Formula, Symmetry, Theory, Calculated E_gap [eV]
Tl3AsTe3, "R3m, rhombohedral", hybrid DFT (HSE06), 0.45
Sr3PbSe2S2, "I4/mmm, tetragonal", hybrid DFT (HSE06), 2.10
barium cadmium arsenide Ba2CdAs2, "Cmc21, orthorhombic", hybrid DFT (HSE06), 1.03
SrMg(CO3)2, "R-3, rhombohedral", DFT (r2SCAN), 5.73